Simulation summary

1. amorphous InGaZnO4 (cooled at 270 K/ps), Ga atom (neighbours O at 1.83, 1.84, 1.85 and 1.87 Å; nearest metal Zn at 3.01 Å; 2.47 Å from the defect) at interstitial H (charge +1; as a hydroxyl; nearest metals Ga at 2.5 Å, In at 2.7 Å, Zn at 3.0 Å, In at 3.2 Å and Ga at 3.6 Å): DFT-r2SCAN (remark: not checked against measurements; a learned potential made the glass; without the cell's charged background, about 0.2 eV higher per unit of positive charge; with the core hole its sign may differ) Ga 1s binding energy shift without final-state effects, relative to the Ga average in the defect-free film 0.24 eV, Ga 1s BE shift (initial state only, same atom, defective minus pristine) 0.68 eV
2. Ga2O3 (amorphous), Ga atom (bonded to 6 O; 3.98 Å from the defect) at interstitial H (charge +1; as a hydroxyl; nearest metals Ga at 2.4 Å, Ga at 2.5 Å, Ga at 2.7 Å, Ga at 3.1 Å and Ga at 3.3 Å): DFT-r2SCAN (remark: not checked against measurements; a learned potential made the glass; includes a lasting rearrangement of the glass; without the cell's charged background, about 0.2 eV higher per unit of positive charge; with the core hole its sign may differ) Ga 1s binding energy shift without final-state effects, relative to the Ga average in the defect-free film -0.22 eV, Ga 1s BE shift (initial state only, same atom, defective minus pristine) 0.00 eV